Simulation summary

compound	space group	system	method	remark	result
In3GaAs4	P3m1	Ge substituting for Ga, 1 in 4	r2SCAN	doubtful: the moment doesn't fit the electron count, so bands are partly filled on this k-mesh	computed energy of the lowest unoccupied state relative to the highest occupied state 0.000 eV
Sc₂ZnO₄ spinel	-	Cu substitutional on Zn (Cu_Zn), sublattice concentration 1/4	HSE06	-	computed energy of the lowest unoccupied state relative to the highest occupied state 2.642 eV; net spin magnetisation per cell 1 μ_B; maximum spin magnetic moment on a single atom 0.829 μ_B
Pb₃CdSe₃Te	R3m	neutral Pb on the Te site (Pb_Te), 32 atoms/cell	HSE06	-	computed energy of the lowest unoccupied state relative to the highest occupied state 0.145 eV; net spin magnetisation per cell 2 μ_B; maximum spin magnetic moment on a single atom 0.409 μ_B
AgAlTe₂	I4̄2d	Fe substitutional on Al (Fe_Al), sublattice concentration 1/8	HSE06	-	computed energy of the lowest unoccupied state relative to the highest occupied state 1.113 eV; net spin magnetisation per cell 5 μ_B; maximum spin magnetic moment on a single atom 3.844 μ_B
pyrite-type PdN₂	-	Cd substitutional on Pd (Cd_Pd), 6.25% Cd-doped	PBEsol	-	computed energy of the lowest unoccupied state relative to the highest occupied state 0.000 eV
Ga₄AlAs₂Sb₃	Cm	neutral Ga on the Sb site (Ga_Sb) (site 2 of 3), 30 atoms/cell	PBEsol	-	computed energy of the lowest unoccupied state relative to the highest occupied state 0.000 eV
Ga₇N₄P₃	Cm	-	PBEsol	-	computed energy of the lowest unoccupied state relative to the highest occupied state 0.000 eV
Li₃YAs₂	C2/m	-	PBEsol	-	computed energy of the lowest unoccupied state relative to the highest occupied state 0.000 eV
Cd₂Zn₃S₅	Cm	P substitutional on S (P_S) (next to 4 Zn), sublattice concentration 1/15	HSE06	-	computed energy of the lowest unoccupied state relative to the highest occupied state 0.000 eV
Al₇PSb₆	I4̄m2	neutral P on the Al site (P_Al) (site 1 of 4), 28 atoms/cell	PBEsol	-	computed energy of the lowest unoccupied state relative to the highest occupied state 0.000 eV
In₃Ga₅As₈	R3m	-	PBEsol	-	computed energy of the lowest unoccupied state relative to the highest occupied state 0.000 eV
Ta2VO6	P42/mnm	Sb substituting for Ta, 1 in 8	PBEsol	not the ground state	computed energy of the lowest unoccupied state relative to the highest occupied state 0.000 eV
Ga4Al3P3As4	R3m	Ge substituting for Ga (site 1 of 4), 25% Ge	AM05	-	computed energy of the lowest unoccupied state relative to the highest occupied state 0.000 eV
Ag2CO3	P21/m	Ru substituting for Ag, 1 in 12	HSE06	-	computed energy of the lowest unoccupied state relative to the highest occupied state 1.200 eV; net spin magnetisation per cell 3 μ_B
MgCd₂ZnO₄	Cm	N substitutional on O (N_O) (site 6 of 8), 6.25% N-doped	LDA	-	computed energy of the lowest unoccupied state relative to the highest occupied state 0.117 eV
Rb2Ag2HfS4	C222	Sb substituting for Hf, 1 in 4	LDA	-	computed energy of the lowest unoccupied state relative to the highest occupied state 0.108 eV